Compound, Space group, System, Theory, Remark, CQ(⁷³Ge) [MHz]
rutile GeO2, P42/mnm, "Cu on Ge's site, charge -2, spin 1/2, about C2h symmetry, nucleus: Ge with 6 O at 1.83 to 1.96 Å, 3.38 Å from the atom with the most spin, mean of 2 alike", PBEsol on HSE06 geometries, "the sign means little, as η is near 1", -8.57